First-principles data

* FeTa5 [Cmmm]: hybrid DFT (HSE06) density of states within about 0.2 eV of the Fermi level 0.587 states/eV per atom